{"formula": "Mn substituting for Al at the metastable form of the Σ5 (310)[001] symmetric tilt grain boundary in θ-CuAl2", "case": "substituting for Al 0.4 Å from the boundary plane, one solute atom per 0.91 nm²", "xc": "r2SCAN", "remark": "not checked against measurements", "segregation energy from a substitutional site in bulk CuAl2 (negative if bound) [eV]": -0.17}